At the DFT-PBEsol level, intermetallic HfAl<sub>2</sub> (I4/mmm) shows a resistivity from phonons at 300 K (in the basal plane) of 15.06 μΩ cm, a resistivity from phonons at 300 K (along c) of 24.73 μΩ cm, an electron-phonon coupling constant λ of 0.424 and an electrons' mean free path at 300 K of 7.945 nm.